- NbWB2 (Pmc21): r²SCAN average QTAIM atomic volume of Nb 11.8 Å3, average QTAIM atomic volume of W 14.1 Å3, average QTAIM atomic volume of B 8.8 Å3
- Zr<sub>2</sub>ON<sub>2</sub> (Cc): HSE06 calculated band gap E<sub>g</sub> 3.15 eV